| formula | symmetry | case | method | remark | result | expt. |
|---|---|---|---|---|---|---|
| ordered In2Se0.5S0.5 | #38 | ε_biax = +1.5% in the (001) plane | DFT (PBEsol) | - | density of states within about 0.2 eV of the Fermi level 0.248 states/eV per atom; energy relative to the unstrained cell 1.642 meV/atom; mean in-plane stress, positive in tension 0.777 GPa | - |
| BiNi2F9 | #150 | - | MS0 | doubtful: it includes the strain energy of another functional's geometry | formation energy -1.97 eV per atom | - |
| ZrWV2C4 | C2/m | - | DFT (PBEsol) | - | density of states within about 0.2 eV of the Fermi level 0.424 states/eV per atom; shear modulus (Hill average) 194.9 GPa; Young's modulus (Hill average) 480.6 GPa; Poisson's ratio (Hill average) 0.233; longitudinal speed of sound in a polycrystal 7.989 km/s; transverse speed of sound in a polycrystal 4.713 km/s | - |
| Sc2AsTe | #166 | +3% uniaxial deformation along [11-20] | DFT-LDA | - | density of states within about 0.2 eV of the Fermi level 0.469 states/eV per atom; mean Fermi velocity 4.681 10⁵ m/s; energy relative to the unstrained cell 6.760 meV/atom; uniaxial stress, positive in tension 3.276 GPa | - |
| Ta7Ag6 | #166 | - | DFT (PBEsol) | - | computed band gap 0.00 eV | - |
| LaCdPS | #166 | - | HSE06 hybrid DFT | - | computed smallest direct gap 1.438 eV | - |
| Li2MgSn | #216 | - | r2SCAN meta-GGA | doubtful: the gap is so narrow that the bands may be crossed or inverted | computed band gap 0.08 eV | - |
| CdI2-type SiS2 | P-3m1 | - | HSE06+D3 | - | lattice constant a 3.257 Å; lattice constant c 5.969 Å; density 2.792 g/cm³; mean distance to the nearest neighbour 2.288 Å; shortest distance from S to its first shell of neighbours 2.288 Å; longest distance from S to its first shell of neighbours 2.288 Å | SiS2 (orthorhombic, Ibam): density 2.04 g/cm³ |